r2SCAN+rVV10 run on tetragonal Y₂AsTe₃ [P4̄m2] finished: formation energy = -1.4 eV/atom
DFT-r2SCAN run on monoclinic ordered Ba₀.₅Ca₀.₅Nb₂O₄ [P2/c], no spin finished: formation energy = -2.9 eV/atom
DFT-r2SCAN run on hexagonal Hf₂BiS [P6̄m2] finished: formation energy = -0.8 eV/atom
r2SCAN+rVV10 run on orthorhombic ordered Hg₀.₂₅Zn₀.₇₅Se [Pmm2] finished: formation energy = -0.7 eV/atom
r2SCAN+rVV10 run on orthorhombic KSnBr₃ [Pna2₁] finished: formation energy = -1.3 eV/atom
DFT-r2SCAN run on orthorhombic Sr₅Sn₃TeBr₁₄ [Imm2] finished: formation energy = -1.8 eV/atom
DFT-r2SCAN run on cubic PdAlSi [F4̄3m] finished: formation energy = -0.5 eV/atom
r2SCAN+rVV10 run on orthorhombic Zn₂InGe₂As₅ [C222₁] finished: formation energy = -0.2 eV/atom
DFT-r2SCAN run on cubic PbBrCl [F4̄3m] finished: formation energy = -1.2 eV/atom
DFT-r2SCAN run on V2O5 [P-4m2] finished: formation energy = -2.5 eV/atom; vs lab value: V2O5 (Pmmn): formation enthalpy = -373 kcal/mol (298 K)
DFT-r2SCAN run on hexagonal LuAuAl [P6̄2m] finished: formation energy = -0.8 eV/atom
DFT-PBEsol run on cubic CuSb₂ [Pa3̄] finished: formation energy = 0.1 eV/atom
DFT-PBEsol run on tetragonal Mg₂AlSi₃ [P4/mmm] finished: formation energy = 0.1 eV/atom
r2SCAN+rVV10 run on rhombohedral KSn₂S₄ [R3̄m] finished: formation energy = -0.7 eV/atom
DFT-r2SCAN run on Ba2Cu2I [P-6m2] finished: formation energy = -0.7 eV/atom
DFT-r2SCAN run on cubic La₆CdIn [Fm3̄m] finished: formation energy = -0.3 eV/atom
DFT-r2SCAN run on Pt4Si [P4/nmm] finished: formation energy = -0.5 eV/atom
r2SCAN+rVV10 run on RbK2Bi [P63/mmc] finished: formation energy = -0.5 eV/atom
DFT-r2SCAN run on tetragonal CuAlSi₂As₄ [I4̄2m] finished: formation energy = -0.2 eV/atom
DFT-r2SCAN run on Nb3Al2C [P4132] finished: formation energy = -0.6 eV/atom
DFT-r2SCAN run on ScTi3Be2Si4 [Cm] finished: formation energy = -0.6 eV/atom
r2SCAN+rVV10 run on alpha-BaCu₂S₂ finished: formation energy = -1.1 eV/atom
r2SCAN+rVV10 run on Hf2Ge2Te5Se [Cm] finished: formation energy = -0.7 eV/atom
DFT-PBEsol run on monoclinic Zr₂SeS₂ [C2/m] finished: formation energy = -1.6 eV/atom
DFT-r2SCAN run on hexagonal LiCeB [P6̄2m] finished: formation energy = 0.1 eV/atom
r2SCAN+rVV10 run on orthorhombic Sr₃In₂Ge [Cmcm] finished: formation energy = -0.6 eV/atom
r2SCAN+rVV10 run on trigonal TlInTe [P3̄m1] finished: formation energy = -0.3 eV/atom
r2SCAN+rVV10 run on tetragonal BaLaBi [I4/mmm] finished: formation energy = -1.0 eV/atom
vdW-DF-cx run on NbReO6 [R3] finished: formation energy = -2.1 eV/atom
r2SCAN+rVV10 run on orthorhombic KSrNi₂N₂ [Pmmm] finished: formation energy = -0.4 eV/atom
DFT-r2SCAN run on scheelite-type CaCrO₄ finished: formation energy = -2.5 eV/atom; vs lab value: CaCrO4 (tetragonal, I41/amd): formation enthalpy = -1379 kJ/mol
DFT-r2SCAN run on monoclinic BeCN₂ [Pc] finished: formation energy = -0.6 eV/atom